Sn3Pb3S2Se4 (space group C2), +1% biaxial strain in the (010) plane by r2SCAN meta-GGA => largest S–ligand distance in the first coordination shell 3.243 Å, εzz (z normal to the (010) plane) -0.856 %
ordered Hf0.5Zr0.5S1.5Te0.5 (space group #8), +0.75% isotropic strain within the (100) plane by r2SCAN+D3(BJ) => largest S–ligand distance in the first coordination shell 2.588 Å, εzz (z normal to the (100) plane) -0.350 %
InS (space group #58), +1% isotropic strain within the (001) plane by r2SCAN meta-GGA => largest S–ligand distance in the first coordination shell 2.557 Å, εzz (z normal to the (001) plane) -0.308 %
TeS2 (space group C2), at 1 GPa by r2SCAN+rVV10 => largest S–ligand distance in the first coordination shell 2.075 Å, change in cell volume -5.681 %
Sr2Sb2O2S3 (space group #12), +2.4% isotropic strain within the (001) plane by r2SCAN meta-GGA => largest S–ligand distance in the first coordination shell 3.357 Å, εzz (z normal to the (001) plane) -1.282 %
ordered AgInSe1.5S0.5 (space group #6), +2% axial strain in the [010] direction by r2SCAN meta-GGA => largest S–ligand distance in the first coordination shell 2.508 Å, average transverse strain -0.819 %
Pb2MgSSe2 (space group #44) by r2SCAN meta-GGA => largest S–ligand distance in the first coordination shell 3.102 Å
herzenbergite (SnS), -1.2% isotropic strain within the (010) plane by r2SCAN meta-GGA => largest S–ligand distance in the first coordination shell 2.645 Å